| Compound | System | Functional | Remark | Result |
|---|---|---|---|---|
| excess Tl atom dissolved in fluorosilicate glass (SiOF) at 7% F | charge state +1, averaged over cells | r²SCAN | the glass is a bond-switching model | Bader charge of Tl (at the start of migration) 0.91 e; net spin moment (at the start of migration) 0.0 μB; distance from Tl to its nearest atom (at the start of migration) 2.81 Å; strain energy of the glass (at the start of migration) 0.22 eV |
| single interstitial Tl atom in a-Al2O3 | in the +3 charge state, mean over the most stable site of each cell | r²SCAN | a learned potential made the glass | Bader charge of Tl 1.62 e; net spin moment 0.0 μB |